DFT results

At the r2SCAN level, an In atom (with a share of the trapped electrons; neighbours O at 1.99, 2.20 and 2.21 Å; nearest metal Zn at 2.53 Å; 4.02 Å from the defect) at interstitial H (charge -1; as a hydroxyl; nearest metals Zn at 2.1 Å, Ga at 2.3 Å, Ga at 2.5 Å, In at 2.9 Å and In at 3.2 Å) in amorphous InGaZnO4 (cooled at 270 K/ps) (remark: such values missed their lab check, which had only other elements; a learned potential made the glass; metals trap two of the electrons, and in HSE06 such forms are almost never as stable as charge +1; includes a lasting rearrangement of the glass; the sign means little, as η is near 1) shows a ¹¹⁵In nuclear quadrupole coupling constant (C_Q) of 367 MHz and a quadrupole asymmetry parameter η of 1.